{"formula": "ordered Hg₀.₂₅Zn₀.₇₅S", "sg": "No. 115", "case": "-1.2% biaxial strain in the (001) plane", "xc": "CHGNet 0.3.0 (machine-learned potential)", "remark": "without LO-TO splitting", "highest zone-center phonon frequency [cm-1]": 283}
{"formula": "W₂MoSi₆", "sg": "No. 12", "case": "-1.2% uniaxial strain along [001]", "xc": "GGA-PBE", "density of states within about 0.2 eV of the Fermi level [states/eV per atom]": 0.093, "energy relative to the unstrained cell [meV/atom]": 2.426, "uniaxial stress, positive in tension [GPa]": -4.500}
{"formula": "ordered Ga₀.₅Al₀.₅Bi", "sg": "No. 115", "case": "-1% uniaxial strain along [001]", "xc": "DFT-LDA", "volume [Å³/atom]": 31}
{"formula": "ordered In₀.₅Al₀.₅As₀.₇₅Sb₀.₂₅", "sg": "No. 160", "xc": "SevenNet-0 (machine-learned potential)", "formation energy [eV/atom]": -0.3}